Formula; Space group; Case; Theory; Remark; Result
shorted MIM capacitor with a wurtzite Al0.67Sc0.33N(0001) dielectric and Pt(111) electrodes; -; 8 cation planes thick, ordered alloy with zigzag chains of the rarer cation, fcc Pt strained to fit the film, abrupt single-domain model, with 1/3 H added for each outermost cation at its top interface, polarized away from the top interface, at the interface that the polarization points away from; r²SCAN+rVV10; not checked against measurements; maximum height of the film's N atoms above its outermost cation plane 0.58 Å
amorphous In-Ga oxide (In:Ga = 1:1); -; "Ga atom (bonded to 4 O; 3.64 Å from the defect) at an O vacancy holding two H (charge +2; as one H on metal and a hydroxyl; the missing O was bonded to 2 In and 1 Ga; nearest metals Ga at 1.9 Å, In at 2.3 Å, In at 2.3 Å, Ga at 3.6 Å and In at 3.7 Å)"; HSE06 on r²SCAN geometries; "such values missed their lab check; a learned potential made the glass"; ⁷¹Ga C_Q -10.2 MHz
the reaction NH2N* → NH2* + N* on Hf/N-terminated HfN(100); -; -; harmonic transition-state theory on RPBE//rev-vdW-DF2; the program warned about an electronic state; "log10(kf/s⁻¹) at 200 °C 5.4; log10(kf/s⁻¹) at 300 °C 6.8; log10(kf/s⁻¹) at 400 °C 7.8; log10 of the reverse rate coefficient in s⁻¹ per surface site at 300 °C, for unit coverages of the reacting species -2.9"
the reaction CH3CCHC(CH2)O* → CH3CCHCCH2* + O* on Al-terminated θ-CuAl2(001); -; -; rev-vdW-DF2; not checked against measurements; reaction energy with each species adsorbed separately -1.23 eV
an adlayer of PF3 on Mo(110); -; 1.12 nm² cell; rev-vdW-DF2; -; "adsorption energy per adsorbate averaged over the adlayer, 0.9 per square nanometre, negative if bound -1.54 eV; adsorption energy per adsorbate averaged over the adlayer, 1.8 per square nanometre, negative if bound -1.55 eV; adsorption energy per adsorbate averaged over the adlayer, 2.7 per square nanometre, negative if bound -1.55 eV; adsorption energy per adsorbate averaged over the adlayer, 3.6 per square nanometre, negative if bound -1.57 eV; adsorption energy per adsorbate averaged over the adlayer, 4.5 per square nanometre, negative if bound -1.56 eV; adsorption energy per adsorbate averaged over the adlayer, 5.3 per square nanometre, negative if bound -1.45 eV"
8-cation-layer unsupported (110) slab of anatase TiO2 (space group I41/amd); -; clean slab; PBEsol on r²SCAN+rVV10 geometries; "not checked against measurements; these methods wrongly put other TiO2 phases below rutile"; "relative energy with respect to the bulk rutile phase (P42/mnm) 403.3 meV per cation; bulk energy of the corresponding polymorph with respect to rutile (P42/mnm) -63.4 meV per cation"
H-for-Se substitution in a freestanding 2H-phase WSe2 monolayer; -; -; DFT-HSE06; "the spin is unsure; such sites, shapes and spins missed their lab check"; spin magnetic moment per supercell, charge state -1 2 μB
gas-phase dissociative electron attachment e⁻ + SnH(OMe)2 → SnH(OMe) + OCH3⁻; -; -; PBE0-D3(BJ)//ωB97X-D3(BJ); not checked against measurements; thermodynamic threshold (T = 0 K) 0.30 eV
isolated neutral K–Cu atom pair; -; lowest state found, V(r)/(Z_1Z_2e²/4πε_0r); scalar-relativistic r²SCAN; not checked against measurements; "interatomic screening function at 0.5 Å separation 0.0660; interatomic screening function at 0.6 Å separation 0.0420; interatomic screening function at 0.7 Å separation 0.0270; interatomic screening function at 0.8 Å separation 0.0181; interatomic screening function at 0.9 Å separation 0.0127; interatomic screening function at 1 Å separation 0.00897"
the gas-phase oxidative addition PtCl2(CO)2 + H2 → PtH2Cl2(CO)2; -; -; PBE0-D3(BJ)//ωB97X-D3(BJ); the same calculation in ωB97M-V missed its lab check on transition metals' reaction enthalpies; heat of reaction ΔH at 298 K 85.3 kJ/mol
GaN; P6_3mc, no. 186; Sn substituting for Ga at a c-type threading screw dislocation (TSD), screw dislocation, b = [0001], line parallel to b, lowest-energy core configuration found, 1 defect per 10.4 Å of dislocation length; DFT-r2SCAN; this method missed its lab check in Si; dislocation binding energy of the defect with charge +1, positive if attractive 0.60 eV
MgF2(110) surface; -; reaction Mg(NH3)2* + 2 F* → Mg vacancy + MgF2(NH3)2(g) at a top Mg atom (originally bonded to 5 F), 1.58 nm² surface cell; HSE06-D3(BJ)//r²SCAN+rVV10; "not checked against measurements; a state may be metastable"; energy to desorb the etch product 5.11 eV